We ran HSE06 on substitutional iron on the nickel site (FeNi) (site 2 of 2) in Ni2AgCuIn8 (P422, tetragonal) (site fraction 1/4) and found that its DOS within ~0.4 eV of EF is 0.347 states/eV per atom, its spin polarization near the Fermi level is 0.10 %, its total magnetization of the cell is 3.364 μB and its maximum site-projected spin moment is 3.096 μB.
When K2FeO6I (Fm-3m, cubic) is calculated with rMS-RPBEl (remark: not the ground state), the maximum site-projected spin moment is 4.049 μB.
When a (010)-oriented surface of MgCdS2 (Pna21, orthorhombic) (film 8.1 angstroms in thickness) is calculated with TPSS, the EA is 3.56 eV.
We ran HSE06 on the (0001) surface of PtNi2Sn4 (R-3m) (8.9 Å film) and found that its DOS within ~0.2 eV of EF is 0.435 states/eV per atom.
When substitutional selenium on the niobium site (SeNb) in monoclinic LaNbO4 (site fraction 1/4) is calculated with r²SCAN, the substitution energy E_sub is 8.86 eV.
We ran BLYP on a (010)-oriented surface of Tl2HfSe3 (P21/m, monoclinic) (film 7.9 angstroms in thickness) (remark: doubtful: it includes the strain energy of another functional's geometry) and found that its E_surf is 0.04 J m⁻².
When substitutional phosphorus on the selenium site (PSe) (next to 3 Pd) in a sheet of PdSnSe3 (site fraction 1/12) is calculated with TM (remark: doubtful: it includes the strain energy of another functional's geometry), the substitution energy E_sub is 0.38 eV.
We ran optPBE-vdW on YH6Cu3O6Cl3 (P-3m1, trigonal) (remark: not the ground state) and found that its maximum site-projected spin moment is 0.631 μB.
When Sb4SeTe5 (P2/m, monoclinic) is calculated with r2SCAN+D3(BJ), the E_onset (α = 10 μm⁻¹) is 0.932 eV, the power reflection coefficient at 589 nm is 66.27 %, the index of refraction at 589 nm is 5.249, the 589 nm extinction coefficient is 4.816, the index of refraction at 193 nm is 1.145 and the 193 nm extinction coefficient is 1.250.
When the neutral hafnium vacancy (VHf) in Sc4HfN4 (R-3m, rhombohedral) (36-atom supercell, elemental reference states) is calculated with HSE06 (remark: doubtful: it includes the strain energy of another functional's geometry), the E_form is 3.74 eV.
We ran r²SCAN on the neutral gallium vacancy (VGa) in ZrPtGa (P63/mmc, hexagonal) (36-atom supercell) and found that its DOS within ~0.4 eV of EF is 0.613 states/eV per atom.
We ran MS-PBEl on a (010)-oriented surface of Cd2HgTe3 (Imm2, orthorhombic) (film 6.9 angstroms in thickness) and found that its valence band maximum below the vacuum level is 4.97 eV.
We ran HSE06 on neutral interstitial lithium (Li_i) in Zr3GeO8 (I-42m, tetragonal) (24-atom supercell) and found that its calculated maximum bandgap in the neighbourhood of the Fermi energy is 4.982 eV, its calculated gap between the highest occupied and lowest unoccupied levels is 0.345 eV, its total magnetization of the cell is 1 μB and its maximum site-projected spin moment is 0.272 μB.
When a sheet of Mo2SSe2Te (Cm) (2 layers) is calculated with HISS (remark: doubtful), the EA is 4.01 eV.
When Hg substituting for Cd in a sheet of CdI2 (1 in 12) is calculated with r²SCAN, the a-axis lattice constant is 4.291 Å, the vertical distance between the top and bottom atoms is 3.446 Å, the average nearest-neighbor distance at the 6-coordinate dopant site is 3.040 Å and the relative change in area per atom is 0.146 %.
When the neutral tin vacancy (VSn) (next to 5 S and 1 Se) in a sheet of Sn2PtS5Se (27-atom supercell) is calculated with HSE06, the EA is 5.44 eV.